| crystal | space group | method | result |
|---|---|---|---|
| S₃SnTl₄ | I4/mcm | r2SCAN+rVV10 | computed band gap 0.00 eV |
| BaNaSb | P6₃/mmc | DFT (r2SCAN) | density 4.44 g/cm³; energy above competing phases 40 meV/atom; cohesive energy 2.92 eV/atom |
| Cu₂FeO₄V | P2₁/m | r2SCAN+U | net magnetic moment 0.00 μB/atom |
| O₃RaTi | R3m | DFT (r2SCAN) | net magnetic moment 0.00 μB/atom |